Calculated properties

Mg2 cluster adsorbed on clean GaAs(110), unreacted with the surface / HSE06+D3(BJ)//r2SCAN+rVV10 (remark: the same calculation in r2SCAN+rVV10 missed its lab check) / energy of the heaped or upright form less the flat-lying form 0.73 eV
a 5-atom Sn cluster on Ir(111), unreacted with the surface / RPBE (remark: the same calculation in r2SCAN+rVV10 missed its lab check) / energy of the heaped or upright form less the flat-lying form 1.68 eV
4-atom W cluster on the bare m-ZrO2(-111) surface, unreacted with the surface / rev-vdW-DF2 (remark: the same calculation in r2SCAN+rVV10 missed its lab check) / energy of the heaped or upright form less the flat-lying form 0.07 eV
6-atom Co cluster on the bare m-WO3(001) surface, unreacted with the surface / r2SCAN+rVV10 (remark: this method missed its lab check; may include a change of the surface itself; an atom lies within the surface; the flat form isn't level) / energy of the heaped or upright form less the flat-lying form -0.11 eV
Au_4 cluster on β-Si3N4(10-10) with 4.5 NH2 and 4.5 NH groups per nm², unreacted with the surface / HSE06+D3(BJ)//r2SCAN+rVV10 (remark: the same calculation in r2SCAN+rVV10 missed its lab check; may include a change of the surface itself) / energy of the heaped or upright form less the flat-lying form 0.43 eV
Rh5 cluster adsorbed on clean IrO2(110), unreacted with the surface / r2SCAN+rVV10 (remark: this method missed its lab check; the thin slab distorts) / energy of the heaped or upright form less the flat-lying form -0.60 eV
Sn_2 on Ru(0001) with every fcc hollow filled by H, unreacted with the surface / RPBE (remark: the same calculation in r2SCAN+rVV10 missed its lab check; the heaped form may be barely stable, or a saddle) / energy of the heaped or upright form less the flat-lying form 2.01 eV
In4 cluster adsorbed on clean RuO2(110), unreacted with the surface / DFT (PBEsol) (remark: the same calculation in r2SCAN+rVV10 missed its lab check; the slab's magnetism may be an artefact) / energy of the heaped or upright form less the flat-lying form 0.48 eV